- SnGe2SeTe2 (Cm), -0.75% uniaxial strain along [010]: r²SCAN (remark: doubtful) longest distance from Ge to its first shell of neighbours 3.564 Å
- CrRh₂ (I4/mmm): PBEsol elastic constant C13 199.9 GPa, elastic constant C33 452.5 GPa, elastic constant C44 179.0 GPa, Poisson's ratio (Hill average) 0.274, longitudinal speed of sound in a polycrystal 6.615 km/s, transverse speed of sound in a polycrystal 3.692 km/s